First-principles data

Formula	Space group	Case	measured	Method	Result
zinc-blende AlP	-	-	smallest direct gap = 3.63 eV (zincblende, at zone centre, extrapolated to 0 K)	HSE06	computed minimum direct energy gap 4.157 eV
In2S3	C2/m, monoclinic	-	In2S3 (β, I41/amd): smallest direct gap = 2.0 eV (300 K, optical)	HSE06	computed minimum direct energy gap 1.916 eV
Ga3NP2	Imm2, orthorhombic	-	-	HSEsol	computed minimum direct energy gap 1.145 eV
SnGe4Si	Imm2, orthorhombic	at 3 GPa	-	HISS	computed minimum direct energy gap 0.928 eV
ScOBr	Imma, orthorhombic	-	-	LDA	computed minimum direct energy gap 3.400 eV
AlB3SbAs3	Pm	-	-	N12-SX	computed minimum direct energy gap 1.207 eV
NaIn2GaI4	P2/m, monoclinic	-1.5% uniaxial strain along [001]	-	rev-vdW-DF2	computed minimum direct energy gap 1.429 eV
SrMgO2	P4/nmm, tetragonal	on the lattice of BaMgO2	-	DD-r2SCANH	computed minimum direct energy gap 5.863 eV
KAgO	P4/nmm, tetragonal	-	-	revPBE0	computed minimum direct energy gap 1.956 eV
ScNaS2	R-3m, rhombohedral	-	-	r2SCAN0	computed minimum direct energy gap 4.714 eV
Mg2Zn3STe4	R3m, rhombohedral	+1% biaxial strain in the (11-20) plane	-	r²SCAN	computed minimum direct energy gap 1.649 eV
BeZn2CdTe4	P-42m, tetragonal	-	-	GW (G0W0@PBE)	computed minimum direct energy gap 2.275 eV
TlNaCdSnS4	I-4, tetragonal	-	-	HSE06	computed minimum direct energy gap 3.442 eV
AlBAs2	R3m, rhombohedral	+2% biaxial strain in the (0001) plane, other dimensions held	-	PBEsol	computed minimum direct energy gap 0.374 eV
Rb2LiAlF6	P-3m1, trigonal	-3% biaxial strain in the (11-20) plane, other dimensions held	-	HSE06	computed minimum direct energy gap 9.531 eV; strain energy 6.634 meV per atom; mean biaxial stress (tension positive) -2.545 GPa
Sn3S4Se2	C2/m, monoclinic	-4.5% uniaxial strain along [010], other dimensions held	-	LDA	computed minimum direct energy gap 0.957 eV